CaF2-type CoSi2, neutral silicon vacancy, cobalt-rich, 24 atoms/cell by GGA-PBEsol -> formation energy 1.96 eV
fluorite-type Al2Cu (space group No. 225), neutral copper vacancy, copper-rich, 48 atoms/cell by GGA-PBEsol (remark: doubtful: it includes the strain energy of another functional's geometry) -> formation energy 1.54 eV
orthorhombic Si4 Ti1 Zr1 (space group No. 22), neutral silicon vacancy (next to 9 Si, 2 Ti and 3 Zr), 36-atom cell, chemical potentials of the pure elements by r²SCAN (remark: doubtful: it includes the strain energy of another functional's geometry) -> formation energy 2.20 eV
rhombohedral O8 Ru3 Ti1 (space group No. 148), neutral hydrogen at an interstitial site, 24-atom cell, chemical potentials of the pure elements by MACE-MPA-0 (machine-learned potential) -> formation energy -0.91 eV
trigonal H6 K1 La1 Zn1 (space group No. 156), neutral potassium vacancy, 54-atom cell, chemical potentials of the pure elements by PET-MAD-S 1.6 (machine-learned potential) -> formation energy 1.55 eV
orthorhombic Ge2 Si2 Ti1 V1 (space group No. 22), neutral vanadium vacancy, 36-atom cell, chemical potentials of the pure elements by r2SCAN+rVV10+SOC (remark: doubtful: it includes the strain energy of another functional's geometry) -> formation energy 2.92 eV
monoclinic Hf3 Nb1 S8 (space group No. 10), neutral antisite niobium on the hafnium sublattice (site 1 of 3), 24-atom cell, chemical potentials of the pure elements by GGA-PBEsol (remark: doubtful: it includes the strain energy of another functional's geometry) -> formation energy 1.99 eV
trigonal Nb1 S4 Se2 Sn2 (space group No. 156), neutral antisite sulfur on the selenium sublattice (next to 3 Nb), 36-atom cell, chemical potentials of the pure elements by PET-MAD-S 1.6 (machine-learned potential) (remark: doubtful: it includes the strain energy of another functional's geometry) -> formation energy -0.32 eV
δ′-NbN (space group P63/mmc), neutral N interstitial, 36-atom cell, Nb-rich by r²SCAN -> formation energy 7.03 eV
tetragonal Cu3 Ga1 In2 Se6 (space group No. 115), neutral indium vacancy, 24-atom cell, chemical potentials of the pure elements by DFT-LDA (remark: doubtful: it includes the strain energy of another functional's geometry) -> formation energy 3.00 eV
Ba2SrHfTi2O9 (space group P3m1), neutral Sr interstitial, 30-atom cell, from the pure elements by WC (remark: doubtful: it includes the strain energy of another functional's geometry) -> formation energy 3.82 eV
GeSi3O8 (space group C2), neutral Si vacancy (site 2 of 2), 24-atom cell, from the pure elements by r²SCAN -> formation energy 16.73 eV
trigonal Al2 As3 Ga1 (space group No. 156), neutral arsenic vacancy (next to 3 Al and 1 Ga), 24-atom cell, chemical potentials of the pure elements by r²SCAN -> formation energy 4.24 eV
monoclinic Ba1 O6 Sr1 Ti2 (space group No. 6), neutral oxygen vacancy (site 3 of 4), 30-atom cell, chemical potentials of the pure elements by GGA-PBE (remark: doubtful: it includes the strain energy of another functional's geometry) -> formation energy 5.09 eV
monoclinic As2 B1 In4 Sb3 (space group No. 8), neutral antimony vacancy (next to 4 In), 30-atom cell, chemical potentials of the pure elements by r²SCAN (remark: doubtful: it includes the strain energy of another functional's geometry) -> formation energy 1.40 eV
IrCu (space group P-6m2), neutral Ir vacancy, 36-atom cell, Ir-rich by vdW-DF-C09 (remark: doubtful: it includes the strain energy of another functional's geometry) -> formation energy 2.13 eV
Zr3TiN4 (space group Pm-3m), neutral N vacancy (next to 2 Ti and 4 Zr), 32-atom cell, from the pure elements by GGA-PBEsol -> formation energy 3.22 eV
SnSSe (space group P3m1), neutral F interstitial, 24-atom cell, from the pure elements by PBE+D3(BJ) -> formation energy -1.42 eV
1T-PtSe2 (space group No. 164), neutral selenium vacancy, (0001) biaxial strain ε = +1.6%, 27-atom cell, Pt-rich limit by PET-MAD-S 1.6 (machine-learned potential) (remark: doubtful: it includes the strain energy of another functional's geometry) -> formation energy 1.43 eV
tetragonal C3 Ta2 Ti1 (space group No. 139), neutral titanium vacancy, 30-atom cell, chemical potentials of the pure elements by GGA-PBEsol -> formation energy 6.06 eV
alpha-Ti, neutral titanium self-interstitial, 36-atom cell, chemical potentials of the pure elements by r²SCAN (remark: doubtful: it includes the strain energy of another functional's geometry) -> formation energy 2.83 eV
trigonal C1 Cl1 Ga1 (space group No. 164), neutral antisite chlorine on the carbon sublattice, 24-atom cell, chemical potentials of the pure elements by GGA-PBE (remark: doubtful: it includes the strain energy of another functional's geometry) -> formation energy 1.05 eV
Sr2MnO4 (space group I4/mmm), neutral Mn vacancy, 28-atom cell, from the pure elements by GGA-PBE (remark: doubtful: it includes the strain energy of another functional's geometry) -> formation energy 8.47 eV
Nb2WMoSe8 (space group Pmm2), neutral Nb vacancy (site 2 of 2), 24-atom cell, from the pure elements by r2SCAN+D3(BJ) (remark: doubtful: the cells may differ in a second way, such as a distortion that only some of them made, so their differences needn't come from the stated change) -> formation energy 5.59 eV
argutite (GeO2), neutral oxygen vacancy, oxygen-rich, 48 atoms/cell by SevenNet-l3i5+D3(BJ) (machine-learned potential) -> formation energy 4.44 eV
stannite Cu2CdSnS4 (space group I-42m), neutral Sn interstitial, 32-atom cell, from the pure elements by GGA-PBEsol -> formation energy 2.20 eV
trigonal Na2 O3 Se1 (space group No. 150), neutral sodium vacancy (site 1 of 3), 36-atom cell, chemical potentials of the pure elements by GGA-PBEsol -> formation energy 3.78 eV
orthorhombic Pt1 Si1 Zr1 (space group No. 62), neutral zirconium self-interstitial, 24-atom cell, chemical potentials of the pure elements by RPBE (remark: doubtful: it includes the strain energy of another functional's geometry) -> formation energy 8.41 eV
cubic Ba1 Nb2 O6 Sr1 (space group No. 225), neutral strontium self-interstitial, 30-atom cell, chemical potentials of the pure elements by GGA-PBE -> formation energy 6.24 eV
cubic Fe1 Ti1 (space group No. 221), neutral iron vacancy, titanium-rich, 32 atoms/cell by PW91 (remark: doubtful: it includes the strain energy of another functional's geometry) -> formation energy 0.73 eV
orthorhombic Al12 Nb1 Ta2 W1 (space group No. 47), neutral aluminum vacancy (site 6 of 6), 32-atom cell, chemical potentials of the pure elements by GGA-PBE (remark: doubtful: it includes the strain energy of another functional's geometry) -> formation energy 1.89 eV
Sn2GeS2Se4, neutral Ge-on-Sn antisite (next to 3 S and 3 Se) in a sheet, 27-atom cell, from the pure elements by MACE-MPA-0+D3(BJ) (machine-learned potential) -> formation energy 0.75 eV